hcp calcium (P63/mmc, #194) was studied in RPBE (remark: doubtful), where its electronic DOS in a window of about ±0.4 eV centered on the Fermi energy equals 1.294 states/eV per atom.
Neutral antisite C on the B sublattice (C_B) (next to 5 B and 1 C) in B13C2 (R-3m, #166) (30-atom cell) was studied in LDA (remark: doubtful: the average over energy may be far from the value at the Fermi level itself, and can even change the other way), where its electronic DOS in a window of about ±0.4 eV centered on the Fermi energy equals 0.141 states/eV per atom.
Within PBEsol, a neutral missing Sb atom (v_Sb) in Au2InSn2Sb (P-4m2, #115) (24-atom cell) is found to have an electronic DOS in a window of about ±0.4 eV centered on the Fermi energy of 0.433 states/eV per atom.
Fe3CoB2 (Fmm2, #42) (under +1.6% of biaxial strain in the (010) plane ({110} on the underlying tetragonal axes)) was studied in r2SCAN, where its electronic DOS in a window of about ±0.4 eV centered on the Fermi energy equals 0.549 states/eV per atom, its spin polarization near the Fermi level equals -43.27 % and its highest spin moment of any atom equals 2.334 μB.
A neutral missing Ti atom (v_Ti) (site 3 of 3) in Ti3Hf2C2N3 (R3m, #160) (40-atom cell) was studied in LDA, where its electronic DOS in a window of about ±0.4 eV centered on the Fermi energy equals 0.276 states/eV per atom.
Within r2SCAN+rVV10, a neutral missing Ir atom (v_Ir) in Ta2NbIr (Fm-3m, #225) (32-atom cell) is found to have an electronic DOS in a window of about ±0.4 eV centered on the Fermi energy of 0.526 states/eV per atom.
Within PBE, TaWS4 (Cm, #8) is found to have an electronic DOS in a window of about ±0.4 eV centered on the Fermi energy of 0.317 states/eV per atom.
A free-standing 2D crystal of MoReS4 was studied in LDA, where its electronic DOS in a window of about ±0.4 eV centered on the Fermi energy equals 0.410 states/eV per atom.
Within PBEsol, a substitutional P impurity at the S site (P_S) in PaSO (F-43m, #216) (1 in 8) is found to have an electronic DOS in a window of about ±0.4 eV centered on the Fermi energy of 1.484 states/eV per atom.
Within r2SCAN, S substituting for P in Nb2CP (P63/mmc) (1 in 8) is found to have an electronic DOS in a window of about ±0.4 eV centered on the Fermi energy of 0.351 states/eV per atom.
Within r2SCAN, ScTaPbGe3 (C2) is found to have an electronic DOS in a window of about ±0.4 eV centered on the Fermi energy of 0.388 states/eV per atom.
Within PBE, Ru3Ni (P-6m2, #187) (under +1% of biaxial strain in the (0001) plane) is found to have an electronic DOS in a window of about ±0.4 eV centered on the Fermi energy of 1.096 states/eV per atom.
Li9Al4 (P-1) was studied in PBE, where its electronic DOS in a window of about ±0.4 eV centered on the Fermi energy equals 0.262 states/eV per atom.
Within PBE+D3(BJ), NbW3Se3STe4 (Pm) (remark: doubtful) is found to have an electronic DOS in a window of about ±0.4 eV centered on the Fermi energy of 0.309 states/eV per atom.
Within r2SCAN, a neutral Sc-on-Li antisite in LiCoSc2 (Fm-3m) (32-atom cell) is found to have an electronic DOS in a window of about ±0.4 eV centered on the Fermi energy of 0.640 states/eV per atom.
S substituting for Se in CuSe2 (Pnnm) (6.25% S) was studied in PBEsol, where its electronic DOS in a window of about ±0.4 eV centered on the Fermi energy equals 0.495 states/eV per atom.
CoRh3Ag2Cu2 (P1, #1) was studied in PBEsol, where its electronic DOS in a window of about ±0.4 eV centered on the Fermi energy equals 1.054 states/eV per atom, its spin polarization near the Fermi level equals -20.74 %, its highest spin moment of any atom equals 1.764 μB and its E_mix (ref. Co2AgCu and Rh2AgCu, both Cm) equals -4.307 meV per atom.
A substitutional B impurity at the N site (B_N) in delta′-dititanium nitride (1 in 10) was studied in revPBE, where its electronic DOS in a window of about ±0.4 eV centered on the Fermi energy equals 0.508 states/eV per atom.
Ba2TaSnO6 (Fm-3m) was studied in PBE, where its electronic DOS in a window of about ±0.4 eV centered on the Fermi energy equals 0.173 states/eV per atom and its highest Gamma-point phonon wavenumber of the calculated cell equals 730.5 cm-1.
Within PBEsol, Hg substituting for Ga (site 2 of 4) in Ga4B2P5Sb (P3m1) (1 in 16) is found to have an electronic DOS in a window of about ±0.4 eV centered on the Fermi energy of 0.100 states/eV per atom.
Within rSCAN, Ti3W2Si3 (P63/mcm, #193) (remark: doubtful: the average over energy may be far from the value at the Fermi level itself, and can even change the other way) is found to have an electronic DOS in a window of about ±0.4 eV centered on the Fermi energy of 0.621 states/eV per atom.
A substitutional Cu impurity at the Ga site (Cu_Ga) in Li3Ga2 (R-3m, #166) (1 in 14) was studied in PBEsol, where its electronic DOS in a window of about ±0.4 eV centered on the Fermi energy equals 0.207 states/eV per atom.
A substitutional Zr impurity at the Hf site (Zr_Hf) (next to 6 N) in TiHfCN (R3m, #160) (25% Zr) was studied in PBEsol, where its electronic DOS in a window of about ±0.4 eV centered on the Fermi energy equals 0.278 states/eV per atom.
Within GFN1-xTB (tight binding), In substituting for Sn in SnGe6C (P3m1) (1 in 4) is found to have an electronic DOS in a window of about ±0.4 eV centered on the Fermi energy of 0.129 states/eV per atom.
A substitutional Sn impurity at the Si site (Sn_Si) (site 1 of 3) in Ge4Si3C (R3m, #160) (1 in 12) was studied in r2SCAN, where its electronic DOS in a window of about ±0.4 eV centered on the Fermi energy equals 0.092 states/eV per atom.
Within PBEsol, Ag substituting for Cu in AlCu (R-3m) (1 in 16) is found to have an electronic DOS in a window of about ±0.4 eV centered on the Fermi energy of 0.317 states/eV per atom.
Ti4ZnSiC2 (P-6m2) was studied in RPBE, where its electronic DOS in a window of about ±0.4 eV centered on the Fermi energy equals 0.502 states/eV per atom.
A neutral missing Co atom (v_Co) in CoNiSi4 (P4/mmm, #123) (24-atom cell) was studied in PBE, where its electronic DOS in a window of about ±0.4 eV centered on the Fermi energy equals 0.230 states/eV per atom.
Ti3PtSi4 (Pm, #6) was studied in PBE, where its electronic DOS in a window of about ±0.4 eV centered on the Fermi energy equals 0.596 states/eV per atom.
Within SCAN, WGeSi (P4/mmm, #123) is found to have an electronic DOS in a window of about ±0.4 eV centered on the Fermi energy of 0.146 states/eV per atom.
Within r2SCAN, neutral antisite C on the Si sublattice (C_Si) (site 5 of 6) in MoSi3C4 (Cm, #8) (32-atom cell) is found to have an electronic DOS in a window of about ±0.4 eV centered on the Fermi energy of 0.189 states/eV per atom.
Within PBEsol, a substitutional Ni dopant (Ni_Co) (16-fold site) in cobalt (Co) (Fd-3m, #227) (1 in 24) is found to have an electronic DOS in a window of about ±0.4 eV centered on the Fermi energy of 1.259 states/eV per atom, a spin polarization near the Fermi level of -66.32 %, a cell spin magnetic moment of 39.88 μB and a highest spin moment of any atom of 1.775 μB.